{"compound": "Sn3HgMg4S6Te2", "space_group": "I4mm, no. 107", "method": "PET-OMat-S (machine-learned potential)", "remark": "doubtful: the cell and its end members may not have kept one structure", "ΔE_mix vs. P4mm Hg2Mg2S3Te and P4mm Sn2Mg2S3Te [meV per atom]": -3.639}